First-principles data

According to LDA + Kubo-Greenwood on PBEsol geometries, random substitution of aluminum by zinc in scandium trialuminide in Pm-3m (8% of Al sites, equivalent to 5.8 per 100 total lattice sites, no thermal vibrations, isotropic average) (remark: the extrapolation to zero broadening is over 20% unsure) has a ρ<sub>0</sub> of 6.1 uOhm cm and a ratio of residual resistivity ρ<sub>0</sub> to defect content of 1.1 μΩ cm per % of sites.